Simulation summary

| Compound | System | Functional | Remark | Areal density of Nb(film)–Sr(electrode) contacts [per nm²] | Minimum distance between Nb in the film and Sr in the electrode [Å] | ⟨d⟩ of Nb(film)–Sr(electrode) contacts [Å] | Areal density of K(film)–Sr(electrode) contacts [per nm²] | Minimum distance between K in the film and Sr in the electrode [Å] | ⟨d⟩ of K(film)–Sr(electrode) contacts [Å] |
|---|---|---|---|---|---|---|---|---|---|
| a shorted capacitor of tetragonal (P4mm) KNbO3 (001) between SrO-ended SrNbO3(001) electrodes | 17 cation planes thick, ending in NbO2, cubic perovskite SrNbO3 strained to fit the film, started as one domain, polarity named as it started, at the interface that the polarization points toward | r2SCAN+rVV10 | not checked against measurements; the film split into two opposed domains, so its polarization and field are only means | 25.4 | 3.45 | 3.45 | 6.3 | 4.05 | 4.05 |